First-principles data

compound; case; theory; remark; result
a-InGaZnO4 (cooling rate 3 K/ps); "Ga atom (with a share of the trapped electrons; neighbours O at 1.88, 1.90 and 1.91 Å; nearest metal In at 2.66 Å; 3.06 Å from the defect) at interstitial H (charge -1; as a hydroxyl; nearest metals Ga at 2.4 Å, Zn at 2.5 Å, Zn at 2.9 Å, Zn at 2.9 Å and Ga at 3.1 Å)"; r²SCAN; "such values missed their lab check; a learned potential made the glass; metals trap two of the electrons, and in HSE06 such forms are almost never as stable as charge +1"; "⁷¹Ga quadrupole coupling C_Q (eQV_zz/h) 28.5 MHz; asymmetry parameter η of the electric field gradient tensor 0.07"
amorphous multicomponent oxide with In, Ga and Zn cations in a mole ratio of 3:1:1; Ga atom (bonded to 5 O at 1.86 to 2.05 Å), no defects, quench #2; HSE06 on r²SCAN geometries; "such values missed their lab check; a learned potential made the glass; the sign means little, as η is near 1"; ⁷¹Ga quadrupole coupling C_Q (eQV_zz/h) 7.8 MHz
amorphous oxide of In and Ga in the atomic ratio 1:1; "Ga atom (bonded to 4 O; 2.80 Å from the defect) at interstitial H (charge -1; as a hydroxyl; nearest metals In at 2.4 Å, In at 2.5 Å, Ga at 2.8 Å, In at 2.9 Å and In at 3.0 Å)"; HSE06 on r²SCAN geometries; "such values missed their lab check; a learned potential made the glass; it may ionize in a larger cell; metals trap two of the electrons, and in HSE06 such forms are almost never as stable as charge +1; includes a lasting rearrangement of the glass"; ⁷¹Ga quadrupole coupling C_Q (eQV_zz/h) -12.9 MHz
amorphous Ga2O3; "Ga atom (bonded to 5 O; 3.89 Å from the defect) at an O vacancy (charge 0; the missing O was bonded to 3 Ga; nearest metals Ga at 1.2 Å, Ga at 1.9 Å, Ga at 2.5 Å, Ga at 3.3 Å and Ga at 3.4 Å)"; r²SCAN; "such values missed their lab check; a learned potential made the glass; includes a lasting rearrangement of the glass"; "⁷¹Ga quadrupole coupling C_Q (eQV_zz/h) -9.2 MHz; asymmetry parameter η of the electric field gradient tensor 0.60"
amorphous multicomponent oxide with In, Ga and Zn cations in a mole ratio of 1:3:6; "Ga atom (bonded to 4 O; 2.92 Å from the defect) at an O vacancy holding one H (charge +1; as H on metal; the missing O was bonded to 1 In, 2 Ga and 1 Zn; nearest metals Ga at 1.8 Å, Zn at 1.9 Å, In at 2.6 Å, Ga at 2.9 Å and Ga at 3.3 Å)"; r²SCAN; "such values missed their lab check; a learned potential made the glass; includes a lasting rearrangement of the glass"; "⁷¹Ga quadrupole coupling C_Q (eQV_zz/h) 20.2 MHz; asymmetry parameter η of the electric field gradient tensor 0.81"
amorphous oxide of Ga and Zn in the atomic ratio 2:1; "Ga atom (neighbours O at 1.86, 1.90 and 1.99 Å; H at 1.57 Å; nearest metal Ga at 3.06 Å; 1.57 Å from the defect) at an O vacancy holding two H (charge 0; as two H on metals; the missing O was bonded to 3 Ga; nearest metals Ga at 1.6 Å, Ga at 2.2 Å, Ga at 3.1 Å, Zn at 3.2 Å and Ga at 3.3 Å)"; LAK on r²SCAN geometries; "such values missed their lab check; a learned potential made the glass"; "⁷¹Ga quadrupole coupling C_Q (eQV_zz/h) -21.6 MHz; asymmetry parameter η of the electric field gradient tensor 0.87"
amorphous oxide of In and Ga in the atomic ratio 3:1; Ga atom (bonded to 4 O at 1.84 to 1.93 Å), no defects, quench #4; HSE06 on r²SCAN geometries; "such values missed their lab check; a learned potential made the glass; the sign means little, as η is near 1"; ⁷¹Ga quadrupole coupling C_Q (eQV_zz/h) -13.8 MHz
amorphous oxide of Ga and Zn in the atomic ratio 1:2; "Ga atom (with a share of the trapped electrons; neighbours O at 1.82, 2.00 and 2.01 Å; H at 2.18 Å; nearest metal Ga at 2.46 Å; 1.61 Å from the defect) at an O vacancy holding one H (charge -1; as H on metal; the missing O was bonded to 2 Ga and 1 Zn; nearest metals Ga at 1.6 Å, Ga at 1.7 Å, Zn at 2.1 Å, Zn at 2.6 Å and Zn at 3.5 Å)"; LAK on r²SCAN geometries; "such values missed their lab check; a learned potential made the glass; metals trap two of the electrons, and in HSE06 such forms are almost never as stable as charge +1"; "⁷¹Ga quadrupole coupling C_Q (eQV_zz/h) -34.0 MHz; asymmetry parameter η of the electric field gradient tensor 0.72"
amorphous In-Ga-Zn oxide (In:Ga:Zn = 2:2:1); Ga atom (bonded to 4 O at 1.82 to 1.91 Å) (the higher in coupling of 2 such), defect-free, quenched sample 6; r²SCAN with semicore states; "such values missed their lab check; a learned potential made the glass"; ⁷¹Ga quadrupole coupling C_Q (eQV_zz/h) 27.0 MHz
amorphous In-Ga-Zn oxide (In:Ga:Zn = 2:1:2); "Ga atom (bonded to 4 O; 3.61 Å from the defect) at an O vacancy holding one H (charge +1; as H on metal; the missing O was bonded to 1 In, 1 Ga and 1 Zn; nearest metals Ga at 1.6 Å, Zn at 2.0 Å, In at 2.4 Å, Zn at 3.5 Å and Zn at 3.7 Å)"; r²SCAN; "such values missed their lab check; a learned potential made the glass"; "⁷¹Ga quadrupole coupling C_Q (eQV_zz/h) -20.4 MHz; asymmetry parameter η of the electric field gradient tensor 0.14"
amorphous Ga-Zn oxide (Ga:Zn = 1:5); "Ga atom (with a share of the trapped electrons; neighbours O at 1.81, 1.87 and 1.90 Å; nearest metal Zn at 2.40 Å; 4.15 Å from the defect) at interstitial H (charge -1; as a hydroxyl; nearest metals Zn at 2.2 Å, Ga at 2.3 Å, Zn at 2.5 Å, Zn at 2.6 Å and Zn at 2.7 Å)"; HSE06 on r²SCAN geometries; "such values missed their lab check; a learned potential made the glass; metals trap two of the electrons, and in HSE06 such forms are almost never as stable as charge +1; includes a lasting rearrangement of the glass"; "⁷¹Ga quadrupole coupling C_Q (eQV_zz/h) 22.4 MHz; asymmetry parameter η of the electric field gradient tensor 0.74"
amorphous In-Ga oxide (In:Ga = 1:5); Ga atom (bonded to 5 O at 1.87 to 2.07 Å), defect-free, quenched sample 1; r²SCAN; "such values missed their lab check; a learned potential made the glass"; "⁷¹Ga quadrupole coupling C_Q (eQV_zz/h) 12.2 MHz; asymmetry parameter η of the electric field gradient tensor 0.41"
amorphous In-Ga-Zn oxide (In:Ga:Zn = 4:2:3); "Ga atom (bonded to 5 O; 3.15 Å from the defect) at interstitial H (charge -1; as a hydroxyl; nearest metals Ga at 2.3 Å, Zn at 2.5 Å, Zn at 2.5 Å, Zn at 2.5 Å and Ga at 2.6 Å)"; HSE06 on r²SCAN geometries; "such values missed their lab check; a learned potential made the glass; it may ionize in a larger cell; metals trap two of the electrons, and in HSE06 such forms are almost never as stable as charge +1"; ⁷¹Ga quadrupole coupling C_Q (eQV_zz/h) 27.3 MHz
amorphous multicomponent oxide with In, Ga and Zn cations in a mole ratio of 1:2:1; "Ga atom (bonded to 5 O; 2.62 Å from the defect) at interstitial H (charge -1; as a hydroxyl; nearest metals Ga at 2.5 Å, Ga at 2.6 Å, Ga at 2.6 Å, Ga at 2.6 Å and In at 2.6 Å)"; r²SCAN; "such values missed their lab check; a learned potential made the glass; metals trap two of the electrons, and in HSE06 such forms are almost never as stable as charge +1"; "⁷¹Ga quadrupole coupling C_Q (eQV_zz/h) 19.3 MHz; asymmetry parameter η of the electric field gradient tensor 0.12"
amorphous Ga-Zn oxide (Ga:Zn = 5:1); Ga atom (bonded to 5 O at 1.84 to 2.02 Å), defect-free, quenched sample 1; LAK on r²SCAN geometries; "such values missed their lab check; a learned potential made the glass"; ⁷¹Ga quadrupole coupling C_Q (eQV_zz/h) -12.0 MHz